When GaZn<sub>2</sub>Ca<sub>3</sub>(10-10) surface in #164 (13.3 Å film) is calculated with DFT (PBEsol), the D(E) averaged from about 0.2 eV below to about 0.2 eV above E<sub>F</sub> is 0.744 states/eV per atom.
When Ni<sub>5</sub>Mo in #189 is calculated with r2SCAN+rVV10, the D(E) averaged from about 0.2 eV below to about 0.2 eV above E<sub>F</sub> is 1.097 states/eV per atom.
We ran r2SCAN meta-GGA on RuPu(110) surface in #221 (4.7 Å film) (remark: doubtful) and found that its D(E) averaged from about 0.2 eV below to about 0.2 eV above E<sub>F</sub> is 1.407 states/eV per atom, its spin polarisation near the Fermi level is 53.14 % and its maximum site-projected spin moment is 4.693 μB.
We ran r2SCAN+D3(BJ)-ATM on GaV<sub>4</sub>MgC<sub>2</sub>(11-20) surface in #187 (5.8 Å film) and found that its D(E) averaged from about 0.2 eV below to about 0.2 eV above E<sub>F</sub> is 0.678 states/eV per atom.
When SnIn<sub>2</sub>Ag<sub>2</sub> in #127 is calculated with DFT (PBEsol) (remark: doubtful), the D(E) averaged from about 0.2 eV below to about 0.2 eV above E<sub>F</sub> is 0.456 states/eV per atom.
When Ga<sub>2</sub>InBAs<sub>4</sub> in #160 is calculated with r2SCAN meta-GGA, the D(E) averaged from about 0.2 eV below to about 0.2 eV above E<sub>F</sub> is 0.030 states/eV per atom.
When Zn<sub>4</sub>AgAu<sub>2</sub> in #166 is calculated with r2SCAN+SOC, the D(E) averaged from about 0.2 eV below to about 0.2 eV above E<sub>F</sub> is 0.259 states/eV per atom.
When SnPdAuAg(11-20) surface in #156 (4.6 Å film) is calculated with HSE06 hybrid DFT (remark: doubtful), the D(E) averaged from about 0.2 eV below to about 0.2 eV above E<sub>F</sub> is 0.301 states/eV per atom.
When a (101) film of Co<sub>2</sub>Sr<sub>3</sub>O<sub>4</sub>Cl<sub>2</sub> (about 8 Å thick, with Fe for the outermost Co) is calculated with GAM, the D(E) averaged from about 0.2 eV below to about 0.2 eV above E<sub>F</sub> is 0.358 states/eV per atom, the spin polarisation near the Fermi level is -81.91 % and the maximum site-projected spin moment is 3.413 μB.
When Mo<sub>6</sub>Ta<sub>2</sub>Ti(10-10) surface in #162 (13.3 Å film) is calculated with r2SCAN+SOC, the D(E) averaged from about 0.2 eV below to about 0.2 eV above E<sub>F</sub> is 0.766 states/eV per atom.
When the (110) surface of Au3Ag2 in P4/m (13.5 Å film) is calculated with DFT (PBEsol), the D(E) averaged from about 0.2 eV below to about 0.2 eV above E<sub>F</sub> is 0.309 states/eV per atom.
When AlAg<sub>2</sub>La<sub>8</sub>(110) surface in #12 (4.9 Å film) is calculated with r2SCAN+SOC, the D(E) averaged from about 0.2 eV below to about 0.2 eV above E<sub>F</sub> is 1.623 states/eV per atom.